Simulation summary

Crystal; Symmetry; Case; Functional; Remark; Result
(01-12) facet of InF3; -; ligand transfer F* + SiCl3(CH3) → Cl* + SiFCl2(CH3), which hands Cl to a top In atom (originally bonded to 6 F), cell area 1.17 nm²; HSE06-D3(BJ)//r2SCAN+rVV10; not checked against measurements; "energy of the most strongly bound state found (relative to the separated reactants) -1.39 eV; reaction energy (from the most strongly bound state found to the separated products) 0.53 eV"
gaseous MoO2(Me-amd); -; name: (N,N'-dimethylacetamidinato)dioxomolybdenum; G0W0@ωB97X-D3(BJ)//ωB97X-D3(BJ); not checked against measurements; "binding energy of occupied level 7 (counted from the highest, with levels of like energy grouped) 11.7 eV; binding energy of occupied level 8 (counted from the highest, with levels of like energy grouped) 12.0 eV; binding energy of occupied level 9 (counted from the highest, with levels of like energy grouped) 12.3 eV; binding energy of occupied level 10 (counted from the highest, with levels of like energy grouped) 13.0 eV; binding energy of occupied level 11 (counted from the highest, with levels of like energy grouped) 13.1 eV; binding energy of occupied level 12 (counted from the highest, with levels of like energy grouped) 13.3 eV"
V_N–2F complex near the Al2O3/Al0.25Ga0.75N(0001) interface; -; 1.5 Å from the Al2O3/Ga-face Al0.25Ga0.75N(0001) interface (interface 1), on the Al0.25Ga0.75N side; HSE06 hybrid DFT; "one site in one model; the defect moves or rebonds away from this site; includes a wider rearrangement of the stack; not checked against measurements"; "passivation reaction energy (negative if exothermic) exchanging atoms with F2 molecules (Fermi level at mid-gap of Al0.25Ga0.75N) -6.78 eV; passivation reaction energy (negative if exothermic) from 2 HF, releasing H2 (Fermi level at mid-gap of Al0.25Ga0.75N) -0.97 eV"
hydroxyl-terminated beta-Ga2O3 (010) surface carrying 5.8 OH/nm² at terminal sites and 5.8 OH/nm² at bridging sites; -; "surface Ga atom (bonded to 4 O, and to N of the adsorbate; 1.9 Å below the adsorbate-free surface's top heavy atom) beside the adsorbed product of the step O-Sn(NMe2)3* + H2O → O-Sn(NMe2)2(OH)* + HNMe2 (earlier: Sn(NMe2)4 binds at O-H and loses NMe2 as HNMe2), coverage 0.73 × 10¹⁴ cm⁻²"; r2SCAN+rVV10; the product may have lower forms; "shortest bond length Ga-O 1.90 Å; longest bond length Ga-O 1.94 Å; bond length Ga-N (to the adsorbate) 2.04 Å"
wurtzite ZnS doped with 50% Cd on the cation sites; -; 0 GPa, Zn24Cd24S48 quasirandom supercell, single configuration, one polar domain; r2SCAN meta-GGA; not checked against measurements; "elastic constant C11 101 GPa; elastic constant C12 55 GPa; elastic constant C13 45 GPa; elastic constant C33 116 GPa; elastic constant C44 21 GPa"
Rh(111) surface carrying 24.1 adsorbed hydrogen atoms per nm², with no termination before adsorption; -; reaction H(g) → H(surface), cell area 0.75 nm²; r2SCAN+rVV10; "this method missed its lab check; a rebuilt layer, which a real surface needn't reach; r2SCAN+rVV10's magnetism here may be an artefact"; mean reaction energy (from zero up to this coverage) -2.69 eV
C_O with added H near the a-HfO2/a-InGa3Zn2O8 interface; -; d_int = 0.1 Å (in a-HfO2, from interface #1); HISS; "one site in one model; one charge is only metastable; the glass itself may hold the carrier; the passivant doesn't stay bonded at the defect; includes a wider rearrangement of the stack; its depth differs with its charge; the same calculation in HSE06 missed its lab check"; transition level above valence band of amorphous InGa3Zn2O8 (+3/+2) 3.91 eV
zinc-blende gallium arsenide; -; Cu–B defect pair (Cu(Ga)–B(Ga)), defect charge -1, Cs point symmetry; PBEsol at r2SCAN's lattice; -; mean distance from B to 4 As neighbours (for the defect's B, 64-site cell, one k-point) 2.164 Å
amorphous In-Zn oxide (In:Zn = 1:2); -; "O atom (bonded to 4 Zn; 3.15 Å from the defect) at an O vacancy (charge 0; the missing O was bonded to 1 In and 3 Zn; nearest metals Zn at 1.7 Å, In at 2.4 Å, Zn at 2.4 Å, Zn at 2.7 Å and Zn at 3.0 Å)"; r2SCAN meta-GGA; "not checked against measurements; a learned potential made the glass; with the core hole its sign may differ"; "initial-state O 1s binding-energy shift (relative to its element's mean in the defect-free film) 0.28 eV; initial-state O 1s binding-energy shift (relative to the same atom without the defect) 0.07 eV"
corundum (alumina); -; Zr–Hf defect pair (Zr(Al)–Hf(Al)), charge -2, atom: Hf with 6 O at 2.08 to 2.24 Å and 1 Zr at 2.52 Å, part of the defect; r2SCAN ΔSCF; "such values missed their lab check, which had only other elements; the frozen core may make Hf's shifts 10 to 20% too large"; "core-level Hf 4f binding-energy shift (relative to Hf on Al's site at charge +1) -5.60 eV; initial-state part of the Hf 4f shift (relative to Hf on Al's site at charge +1) -4.78 eV; final-state (screening) part of the Hf 4f shift (relative to Hf on Al's site at charge +1) -0.82 eV"
CoSi2; Fm-3m; O trapped at a vacancy of Co, O next to 2 Si, including the vacancy's formation, O taken from H2O with release of H2, removed Co referred to the pure element; PBEsol on rescaled r2SCAN geometries; not checked against measurements; "solution energy (without zero-point energy) 2.79 eV; solution energy (with zero-point energy from r2SCAN) 2.57 eV"
amorphous InGaZnO_x (In/Ga/Zn molar ratio 10/1/1); -; "O atom (bonded to 3 In and 1 Zn; 2.60 Å from the defect) at interstitial H (charge +1; as a hydroxyl; nearest metals In at 2.7 Å, In at 2.7 Å, In at 2.9 Å, Zn at 3.1 Å and In at 3.1 Å)"; LAK on r2SCAN geometries; "such values missed their lab check; a learned potential made the glass; the sign means little, as η is near 1"; quadrupole coupling C_Q of ¹⁷O -1.89 MHz
surface reaction SiH2I2* → SiHI2* + H* on silicon-terminated NiSi2(111) precovered with 5.2 CH2CHCH2/nm²; -; A = 1.15 nm²; optB88-vdW//rev-vdW-DF2; "not checked against measurements; the surface itself rearranges; the layer rearranges into a higher form than its reference, and a lower one may exist; the layer has a lower arrangement that the search missed; the search may have missed a lower arrangement of the layer"; reaction energy (each species adsorbed separately) 0.20 eV
monoclinic hafnium oxide; -; W–La defect pair (W(Hf)–La(Hf)), lowest-energy configuration for each charge state; DD-r2SCAN; not checked against measurements; "lowest principal value of the elastic dipole (positive if it expands the crystal) (charge +1, Fermi level at the valence band top) 4.5 eV; middle principal value of the elastic dipole (positive if it expands the crystal) (charge +1, Fermi level at the valence band top) 15.3 eV; highest principal value of the elastic dipole (positive if it expands the crystal) (charge +1, Fermi level at the valence band top) 17.3 eV"
attack of HF2⁻ on Si(C2H5)(CH3)2-OSiH3 (a cluster representing a silylated oxide or low-κ dielectric film) that breaks the Si–O bond in water; -; explicit solvation by 3 further H2O, 1 mol dm⁻³ etchant, by an associative mechanism; LC-ωPBE-D3(BJ)/SMD//B3LYP-D4; this method missed its lab check; "Gibbs energy of the reactant complex relative to the separated reactants (25 °C) 27.7 kJ/mol; Gibbs energy of the first transition state relative to the separated reactants (Si-F forms, 25 °C) 95.6 kJ/mol; Gibbs energy of the intermediate relative to the separated reactants (adduct, 25 °C) 86.8 kJ/mol; Gibbs energy of the second transition state relative to the separated reactants (Si-O breaks and H transfer, 25 °C) 89.4 kJ/mol; Gibbs energy of the product complex relative to the separated reactants (25 °C) 32.4 kJ/mol"
intermediate of the gas-phase ligand exchange Pt(CH3)2(cod) + SiH2I2 → Pt(CH3)(cod)I + SiH2ICH3; -; "singlet, whose only reacting bonds are the old Pt-C and the new Pt-I; cod: 1,5-cyclooctadiene"; ωB97M-V//ωB97X-D3(BJ); not checked against measurements; enthalpy at 298 K relative to the separated reactants -26.2 kJ/mol